Within RPBE, regular Si–Si bond near the Si(001)/Si₄O₅N₂ interface (0.1 Å into the amorphous Si4O5N2 from interface 2, total charge 0, reaction: Si-Si + HF → Si-F + H-Si) (remark: one path at one site in one model; the reactants have a lower arrangement; not checked against measurements) is found to have an ETS − EIS of 1.33 eV and an EFS − EIS of 0.58 eV.
Tetrakis(dimethylamido)hafnium adsorbed on a full inhibitor layer of acetic acid (bound by AcOH + OH* → C2H3O2* + H2O; 4.1 per nm²) on amorphous MoO3 with 4.1 OH per nm² (a model of molybdenum's native oxide) (1.46 nm² cell) was studied in transition-state theory on HSE06-D3(BJ)//r²SCAN+rVV10 (remark: not checked against measurements; a structure isn't fully relaxed; includes a rearrangement of the surface; one patch of a glass that a learned potential made; the reference layer relaxed to a lower form; with estimated vibrations), where its Arrhenius activation energy of molecular desorption at 250 °C equals 1.50 eV, its lg(k_des/s⁻¹), molecular desorption, T = 150 °C equals 2.1, its lg(k_des/s⁻¹), molecular desorption, T = 250 °C equals 5.5 and its lg(k_des/s⁻¹), molecular desorption, T = 350 °C equals 7.8.
Within rev-vdW-DF2//r²SCAN+rVV10, fluorinated monoclinic ZrO₂ (001) surface with 7.5 F in bridging sites per nm², after 0.9 HF per nm² adsorbed (1.07 nm² cell) is found to have a vacuum level shift relative to the unmodified surface, referenced to the electrostatic potential deep in the slab of 0.04 eV.
Within GGA-PBEsol, the band of the antisymmetric stretch of H bonded to Ge and Si (one mode per cell) at the reacting site after the step GeH3* → GeH* + H2(g) (at two bonded surface atoms (Si-GeH3 and Si-H)) on otherwise H-covered Si(110) (1.3 nm² cell) (remark: the product may have lower forms) is found to have a ν̃_harm of 1442 cm⁻¹.
alpha-ThSi2-type LaSi₂ (r2SCAN structure) was studied in HSE06 + Boltzmann transport with a constant mean free path (remark: the same calculation in r2SCAN missed its lab check), where its apparent Hall density at T = 295 K based on the magnitude of the average RH equals 7.05 ×10²² cm⁻³ and its Hall mobility at 295 K divided by the mean free path in nm equals 0.601 cm²/Vs.
hexagonal TaN (P6̄m2) (WC-type structure, under a constant hydrostatic tension of 2 GPa, in tension along [2-1-10], other stresses relaxed, stress and strain counted from the hydrostatic state) was studied in r²SCAN (remark: not checked against measurements), where its ideal tensile strength (ITS, first local maximum in true stress) equals 66.1 GPa and its engineering tensile strain at peak stress equals 25 %.
monoclinic (P21/c) Hf0.5Zr0.5O2 with Ca on 3.12% of the cation sites and compensating vacancies on 1.56% of the O sites (stress-free, one quasi-random Zr16Hf15CaO63 cell) was studied in r²SCAN+rVV10, where its monoclinic angle β equals 99.3 deg and its V per cation equals 34.85 Å^3.
A Zn atom (bonded to 4 O and 1 H; to 5 O without the defect; 1.90 Å from the defect) at an O vacancy holding one H (charge +1; as H on metal; the missing O was bonded to 2 In and 2 Zn; nearest metals Zn at 2.0 Å, In at 2.3 Å, Zn at 2.4 Å, In at 2.5 Å and Zn at 2.9 Å) in In-Ga-Zn oxide (amorphous, 5:1:6 metal atomic ratio) was studied in LAK on r²SCAN geometries (remark: such values missed their lab check; a learned potential made the glass), where its ⁶⁷Zn NQCC (C_Q) equals 22.0 MHz.
Within ωB97M-V//ωB97X-D3(BJ), cleavage of free Ti(NH₂)₃⁺ into Ti(NH₂)₂ and NH₂ with the charge remaining on Ti(NH₂)₂ (remark: not checked against measurements) is found to have a dissociation energy D_0 of 3.91 eV.
Within rev-vdW-DF2, an antiparallel bilayer of GaS midway between AbbA BaaB and AbbA CbbC stacking (sites lettered from the bottom, anions in capitals) (remark: not checked against measurements; sensitive to the choice of valence shells) is found to have an energy relative to AbbA BaaB stacking of 12.59 meV per unit cell and a d_int (distance between the layers' facing atomic planes) of 3.238 Å.
Within transition-state theory on rev-vdW-DF2 on r²SCAN+rVV10 geometries, one He atom in amorphous SiO₂ network (remark: not checked against measurements; a learned potential made the glass; uncertain by an order of magnitude or more) is found to have a dilute-gas permeability at 25 °C (log10 of the value in mol/(m s Pa), median of 5 cells) of -17.2, a dilute-gas permeability at 200 °C (log10 of the value in mol/(m s Pa), median of 5 cells) of -15.7, a dilute-gas permeability at 400 °C (log10 of the value in mol/(m s Pa), median of 5 cells) of -14.9 and a dilute-gas permeability at 900 °C (log10 of the value in mol/(m s Pa), median of 5 cells) of -14.1.
Within B2GP-PLYP-D3(BJ)//ωB97X-D3(BJ), the gas-phase atomization of SnCl to Sn + Cl (remark: not checked against measurements; an atom's spin-orbit lowering may be too small) is found to have a bond cleavage energy at 0 K of 3.85 eV.
Within HSE06 on r²SCAN geometries, R3m-phase InGaZnO₄ doped on the In site at Ce/(Ce + In) = 25 at.% (3.1×10²¹ Ce atoms/cm³) (crystal with Ga and Zn in separate layers, periodic array of neutral dopants, at the undoped r2SCAN lattice, no spin-orbit coupling) (remark: not checked against measurements) is found to have a calculated mean energy of the majority-spin Ce f level in the gap (above the valence band edge) of 3.07 eV, a calculated bottom of the majority-spin Ce f level in the gap (above the valence band edge) of 3.04 eV, a calculated top of the majority-spin Ce f level in the gap (above the valence band edge) of 3.08 eV, a filling of the majority-spin Ce f level in the gap of 100 % and a share on Ce of the majority-spin Ce f level in the gap of 99 %.
Within r²SCAN ΔSCF, an O atom (bonded to 1 Al at 1.82 Å, 2 Ti at 1.99 to 2.23 Å and 1 Hf at 2.08 Å; 1.0 Å outside the electrode's outer plane) in a stack of amorphous HfO2 between Ti3AlC(001) electrodes (remark: atoms' shifts narrowly missed their lab check; one small model of the interface; the stack's own moments are left out; the shift's zero is unsure by a few tenths of an eV) is found to have a core-level shift (CLS) of O 1s from its mean binding energy in amorphous HfO₂ between 3 and 5.5 Å from the metal of -0.35 eV.
gaseous AlH(NMe3) (name: hydrido(trimethylamine)aluminium) was studied in PBE0-D3(BJ)//ωB97X-D3(BJ) (remark: not checked against measurements), where its VIE equals 6.43 eV and its ionization energy (adiabatic) equals 6.11 eV.
Within ωB97X-D3(BJ) (ωB97X-V for some structures), the gas-phase oxidative addition MoCp(CO)(NO) + H2 → MoH2Cp(CO)(NO) is found to have a transition-state entropy at 298 K and 1 bar (relative to the separated reactants, quintet path, step 1 of 2) of -81.9 J/(mol K) and a zero-point contribution to the transition-state enthalpy (relative to the separated reactants, quintet path, step 1 of 2) of 0.9 kJ/mol.